Simulation summary

(301)-oriented TaNb<sub>2</sub>B<sub>2</sub> surface [P4/mbm]; r2SCAN meta-GGA; E<sub>surf</sub> 3.4 J/m^2
(001)-oriented beta′-molybdenum trioxide surface; r2SCAN meta-GGA; E<sub>surf</sub> 0.3 J/m^2
(001)-oriented BaLa<sub>2</sub>Se<sub>2</sub>F<sub>4</sub> surface [I4/mmm]; r2SCAN meta-GGA; E<sub>surf</sub> 0.3 J/m^2
(110)-oriented Mg<sub>3</sub>Pt<sub>3</sub>Ge<sub>4</sub> surface [Im-3m]; r2SCAN meta-GGA; E<sub>surf</sub> 1.1 J/m^2
TlBa2PbTi2Nb2O12 [P-4m2], (001) surface; r2SCAN meta-GGA; E<sub>surf</sub> 0.9 J/m^2
(001)-oriented GeSi<sub>11</sub>C<sub>12</sub> surface [P-4m2]; r2SCAN meta-GGA; E<sub>surf</sub> 3.2 J/m^2
Ta2BeB2 [P4/mbm], (210) surface; r2SCAN meta-GGA; E<sub>surf</sub> 2.7 J/m^2
(110)-oriented iron(III) niobate surface [P-42<sub>1</sub>m]; r2SCAN meta-GGA; E<sub>surf</sub> 0.7 J/m^2
(10-12)-oriented Mg<sub>2</sub>BiN surface [P6<sub>3</sub>/mmc]; r2SCAN meta-GGA (remark: perhaps lowered by a distortion); E<sub>surf</sub> 0.8 J/m^2
(100)-oriented Cs<sub>4</sub>BiSb<sub>3</sub> surface [P-1]; r2SCAN meta-GGA; E<sub>surf</sub> 0.1 J/m^2
Ca5Sb2Te2 [Cmce], (001) surface; r²SCAN+rVV10; E<sub>surf</sub> 0.7 J/m^2
GeSiB38As38 [P1], (10-11) surface; r2SCAN meta-GGA (remark: may be polar); E<sub>surf</sub> 1.7 J/m^2